With PBEsol, we obtain for Al4P3As (P-4m2) (-1% biaxial strain in the (001) plane) a volume of 20.8 Å³ per atom.
Calculations on fergusonite TaLuO4 (C2/c) with PBEsol yield a lowest optical phonon at the zone centre (negative if imaginary) of 102.4 cm⁻¹, a mean lattice thermal conductivity at 300 K of 5.470 W/(m K) and a mean lattice thermal conductivity at 300 K with a single isotope of each element of 5.472 W/(m K).
With HSE06, we obtain for InCu2AgSe4 (I-42m) (lattice fixed to that of AgCd2InSe4) a theoretical band gap of 0.00 eV.
With r²SCAN, we obtain for NbLiNa2S4 (P-42m) a lowest optical phonon at the zone centre (negative if imaginary) of 42.49 cm⁻¹, a mean electronic relative permittivity of 2.478, a long-wavelength refractive index (mean over directions) of 1.574 and a birefringence (extraordinary less ordinary index) of 0.087.
Calculations on NbSi2C3 (I-4m2) with r²SCAN yield a lattice constant a of 3.167 Å, a lattice constant c of 13.97 Å, a density of 4.390 g/cm³ and a mean distance to the nearest neighbour of 1.935 Å.
With PBEsol, we obtain for RhIrSrB2 (I-4m2) an elastic constant C33 of 126.3 GPa, an elastic constant C44 of 38.99 GPa, a Poisson's ratio (Hill average) of 0.218, a longitudinal speed of sound in a polycrystal of 4.831 km/s, a transverse speed of sound in a polycrystal of 2.902 km/s and an elastic Debye temperature of 381.1 K.
Calculations on PtTiS3Se (P3m1) (-0.8% (0001) biaxial strain) with HISS+SOC yield a theoretical band gap of 0.79 eV.
With PET-OMAD-S (machine-learned potential), we obtain for Ir2LaB2N (I4/mmm) a lowest optical phonon at the zone centre (negative if imaginary) of 42.35 cm⁻¹.
With PBEsol, we obtain for ordered Cd0.5Hg0.5Te (P3m1) a formation energy of -0.26 eV per atom.
Calculations on AlLa2Si2 (Immm) with PBEsol yield a lowest optical phonon at the zone centre (negative if imaginary) of 92.09 cm⁻¹, an electron-phonon coupling constant λ of 0.765 and an electrons' mean free path at 300 K of 3.520 nm.
Calculations on NiNbSi (I4/mmm) (lattice fixed to that of ZrNiSi) with r²SCAN yield a density of states within about 0.2 eV of the Fermi level of 0.760 states/eV per atom, a Drude plasma energy (mean over directions) of 3.304 eV, a Drude plasma energy (in the basal plane) of 3.007 eV, a Drude plasma energy (along c) of 3.830 eV, a resistivity times mean free path, ρλ (mean over directions) of 13.97 10⁻¹⁶ Ω m² and a resistivity times mean free path, ρλ (in the basal plane) of 16.12 10⁻¹⁶ Ω m².
Calculations on PoTeCl2 (C2/m) with r²SCAN+D3(BJ)-ATM (remark: doubtful) yield a hole mass (harmonic mean over directions) of 0.524 m_e.
Calculations on RbBrF2 (P6_3/mmc) (+2% (0001) biaxial strain) with SevenNet-0 (machine-learned potential) (remark: without LO-TO splitting) yield a highest zone-center phonon of 421 cm⁻¹.
Calculations on Hg3K6O (C2/m) with PBEsol (remark: without LO-TO splitting) yield a highest zone-center phonon of 276 cm⁻¹.
Calculations on Sc3C2 (R-3m) with OFR2 yield a volume of 16.5 Å³ per atom.
With DD-r²SCANH, we obtain for AlNaSe2O8 (C2/m) a theoretical band gap of 7.69 eV.